Computed values

When a single In atom adsorbed on Al(110) is calculated with r²SCAN+rVV10, the d_min(adatom–Al) at the saddle point of the lowest-energy hopping path is 2.77 Å, the saddle-point height over the outermost atom of the clean surface, lowest-energy hopping path is 1.84 Å, the q_Bader(TS), lowest-barrier hop is -0.04 e and the absolute value of the Hirshfeld-projected spin moment on the adatom, easiest-hop TS is 0.00 μB.